We ran HSE06 (relaxed in HSE06) on H interstitial in amorphous In-Sb-O (In:Sb = 5:1) (remark: a learned potential made the glass; not checked against measurements; the RPA puts such levels lower in energy) and found that its standard deviation of ε(+1/-1) across sites (hydride only for q = -1) is 0.10 eV.
When interstitial oxygen in amorphous indium gallium zinc oxide (In:Ga:Zn = 4:1:1) is calculated with HISS (remark: a learned potential made the glass; not checked against measurements, and a related check on crystals missed), the σ[ε(0/-2)], site-to-site is 0.20 eV and the standard deviation of ε(0/-2) − E_VBM across sites is 0.22 eV.
When interstitial hydrogen in amorphous indium hafnium zinc oxide (In:Hf:Zn = 3:1:2) is calculated with DFT (r2SCAN) (remark: a learned potential made the glass; not checked against measurements; the RPA puts such levels lower in energy), the standard deviation of ε(+1/-1) across sites (hydride only for q = -1) is 0.18 eV.
When H interstitial in amorphous In-Y-O (In:Y = 5:1) is calculated with HISS (remark: a learned potential made the glass; not checked against measurements; some of its traps are shallow in r2SCAN, and may ionise in a larger cell), the σ[ε(+1/-1)], site-to-site is 0.27 eV and the standard deviation over sites of the transition level ε(+1/-1), including any exothermic hop at each charge is 0.27 eV.